Calculated properties

1. SrS2 [I4/mcm]: PET-OMAD-S (machine-learned potential) formation energy -1.47 eV per atom
2. Ti₄S₅ [No. 87]: DFT (LDA) volume 15.2 Å³ per atom
3. SnAu₄Sb [No. 99]: DFT-HSE06 (remark: doubtful: it relaxed to a cell whose proportions differ from the given one's by over 8%) calculated band gap 0.00 eV
4. Na₃HF₂ [No. 164]: DFT-r2SCAN lowest optical phonon at the zone centre (negative if imaginary) 122.5 cm⁻¹